formula & method & remark & 0 K thermochemical limit for the reaction [eV] \\
\hline
gas-phase ion-pair formation e⁻ + ZrCpCl2 → ZrCpCl⁺ + Cl⁻ + e⁻ & r2SCAN-D4//ωB97X-D3(BJ) & not checked against measurements & 7.96 \\
gas-phase dissociative electron attachment e⁻ + AlHPh → AlPh⁻ + H & r2SCAN-D4//ωB97X-D3(BJ) & not checked against measurements & 1.66 \\
appearance of Cl⁺ from gaseous ReO₂Cl₂ under electron impact (co-products: ReO₂Cl + 2 e⁻) & r2SCAN-D4//ωB97X-D3(BJ) & not checked against measurements & 16.51 \\
formation of the loosely bound complex Al(NH₃)⁻ and a free H atom by DEA to AlH(NH₃) in the gas phase & B2GP-PLYP-D3(BJ)//ωB97X-D3(BJ) & not checked against measurements & 2.97 \\